Calculated properties

Q: What does the Boltzmann equation for a metal (on r2SCAN's electron-phonon coupling, with PBEsol's spin-orbit correction) give for ordered Hf0.5Zr0.5N [#194] (spin-orbit: if heavy)?
A: The ρph(300 K) is 39.04 uOhm cm, the electrical resistivity due to phonon scattering at 300 K in the direction of highest conductivity (r²SCAN plus any spin-orbit coupling correction) is 22.89 uOhm cm, the ρ_max/ρ_min over directions (r2SCAN, SOC-corrected where applicable) is 2.63, the electron mean free path λ at 300 K (r2SCAN, with any SOC correction) is 23.1 nm, the Drude momentum relaxation time of electrons at 300 K in r2SCAN, with any spin-orbit coupling correction included is 44.6 fs and the 300 K resistivity of 8-nm-wide square nanowires from r2SCAN, corrected for spin-orbit interaction where applicable is 56.1 uOhm cm.

Q: What does phonons alone in r2SCAN, at 300 K give for Li5B6C6 [P-31m] (spin-orbit: if heavy)?
A: The ρph(300 K) is 24.09 uOhm cm and the electron mean free path λ at 300 K (r2SCAN, with any SOC correction) is 9.4 nm.

Task: estimate the phonons alone in PBEsol, with the spins held in order, at 300 K result for Ni4Pt [#87].
Answer: ρph(300 K) 3.95 uOhm cm and phonon-limited electron mean free path at 300 K 43.0 nm

Task: estimate the phonons alone in PBEsol, with the spins held in order, at 300 K result for Fe2CoNi3 [#65].
Answer: ρph(300 K) 2.13 uOhm cm and phonon-limited electron mean free path at 300 K 68.1 nm

Q: What does the Boltzmann equation for a metal (on r2SCAN's electron-phonon coupling, with PBEsol's spin-orbit correction) give for Hf4N5 [#87] (spin-orbit: if heavy)?
A: The ρph(300 K) is 59.37 uOhm cm, the electrical resistivity due to phonon scattering at 300 K in the direction of highest conductivity (r²SCAN plus any spin-orbit coupling correction) is 47.59 uOhm cm, the ρ_max/ρ_min over directions (r2SCAN, SOC-corrected where applicable) is 1.42, the electron mean free path λ at 300 K (r2SCAN, with any SOC correction) is 4.5 nm, the Drude momentum relaxation time of electrons at 300 K in r2SCAN, with any spin-orbit coupling correction included is 6.0 fs and the 300 K resistivity of 8-nm-wide square nanowires from r2SCAN, corrected for spin-orbit interaction where applicable is 68.6 uOhm cm.

Task: estimate the phonons alone in r2SCAN, at 300 K result for SrGaC3 [#191] (spin-orbit: if heavy).
Answer: ρph(300 K) 14.24 uOhm cm and electron mean free path λ at 300 K (r2SCAN, with any SOC correction) 18.4 nm

Task: estimate the phonons alone in PBEsol, with the spins held in order, at 300 K result for Fe3Pd [#223].
Answer: ρph(300 K) 5.11 uOhm cm and phonon-limited electron mean free path at 300 K 44.8 nm

Q: What does phonons alone in PBEsol, with the spins held in order, at 300 K give for FePd3 [#59]?
A: The ρph(300 K) is 5.45 uOhm cm and the phonon-limited electron mean free path at 300 K is 43.2 nm.

Q: What does phonons alone in PBEsol, with the spins held in order, at 300 K give for CoNi2Pt [P4/mmm]?
A: The ρph(300 K) is 2.95 uOhm cm and the phonon-limited electron mean free path at 300 K is 48.8 nm.

Q: What does phonons alone in PBEsol, with the spins held in order, at 300 K give for TiMnCo4Ge2 [#141]?
A: The ρph(300 K) is 47.92 uOhm cm and the phonon-limited electron mean free path at 300 K is 8.2 nm.

Task: estimate the phonons alone in r2SCAN, at 300 K result for Zr4Mo3Tc5 [#187] (spin-orbit: if heavy).
Answer: ρph(300 K) 206.45 uOhm cm and electronic mean free path ℓ at T = 300 K 1.0 nm

Task: estimate the phonons alone in PBEsol, with the spins held in order, at 300 K result for KMn7O12 [#204].
Answer: ρph(300 K) 111.38 uOhm cm

Q: What does phonons alone in r2SCAN, at 300 K give for LiPdBe2 [#225] (spin-orbit: if heavy)?
A: The ρph(300 K) is 10.76 uOhm cm and the electron mean free path λ at 300 K (r2SCAN, with any SOC correction) is 6.6 nm.

Task: estimate the phonons alone in r2SCAN, at 300 K result for NiGaSi [#216] (spin-orbit: if heavy).
Answer: ρph(300 K) 7.44 uOhm cm and electron mean free path λ at 300 K (r2SCAN, with any SOC correction) 12.5 nm

Task: estimate the phonons alone in r2SCAN, at 300 K result for Sc3MgB8 [#191] (spin-orbit: if heavy).
Answer: ρph(300 K) 11.32 uOhm cm and electron mean free path λ at 300 K (r2SCAN, with any SOC correction) 14.4 nm

Q: What does phonons alone in r2SCAN, at 300 K give for Sc4BeB3O2 [#187] (spin-orbit: if heavy)?
A: The ρph(300 K) is 36.91 uOhm cm and the electron mean free path λ at 300 K (r2SCAN, with any SOC correction) is 5.6 nm.

Task: estimate the phonons alone in r2SCAN, at 300 K result for CoPd2Be15 [P3m1] (spin-orbit: if heavy).
Answer: ρph(300 K) 13.03 uOhm cm and electron mean free path λ at 300 K (r2SCAN, with any SOC correction) 20.8 nm

Q: What does phonons alone in r2SCAN, at 300 K give for Ti3C2O2 [#166] (spin-orbit: if heavy)?
A: The ρph(300 K) is 68.85 uOhm cm and the electron mean free path λ at 300 K (r2SCAN, with any SOC correction) is 7.6 nm.

Task: estimate the phonons alone in r2SCAN, at 300 K result for Ba2PdCu [#194] (spin-orbit: if heavy).
Answer: ρph(300 K) 30.37 uOhm cm and electron mean free path λ at 300 K (r2SCAN, with any SOC correction) 7.1 nm

Task: estimate the phonons alone in r2SCAN, at 300 K result for Li2Pd2Be7B [#160] (spin-orbit: if heavy).
Answer: ρph(300 K) 16.08 uOhm cm and electron mean free path λ at 300 K (r2SCAN, with any SOC correction) 14.2 nm

Q: What does phonons alone in r2SCAN, at 300 K give for Na7ScSe2 [#166] (spin-orbit: if heavy)?
A: The ρph(300 K) is 10.22 uOhm cm and the electron mean free path λ at 300 K (r2SCAN, with any SOC correction) is 24.3 nm.

Q: What does phonons alone in r2SCAN, at 300 K give for Sc6C2O2N [C2/m] (spin-orbit: if heavy)?
A: The ρph(300 K) is 23.58 uOhm cm and the electron mean free path λ at 300 K (r2SCAN, with any SOC correction) is 12.0 nm.

Task: estimate the phonons alone in PBEsol, with the spins held in order, at 300 K result for MnNb3Se6 [#182].
Answer: ρph(300 K) 100.02 uOhm cm

Task: estimate the phonons alone in r2SCAN, at 300 K result for Ti7B10N2 [#166] (spin-orbit: if heavy).
Answer: ρph(300 K) 28.49 uOhm cm and electron mean free path λ at 300 K (r2SCAN, with any SOC correction) 6.5 nm